First-principles data

Calculations on K2HfTaO6 [I4/mmm, #139] with r2SCAN yield an a of 5.750 angstrom, a cell length c of 8.130 angstrom, a theoretical density of 6.594 g/cm3 and an average nearest-neighbour interatomic distance of 2.176 angstrom. Calculations on HfFeH [Pmma, #51] with PBEsol+DMFT yield a largest long-lived d-shell local moment in the paramagnetic state of 0.699 Bohr magnetons, a largest instantaneous d-electron local moment of 1.761 Bohr magnetons and a m*/m_band of 2.102.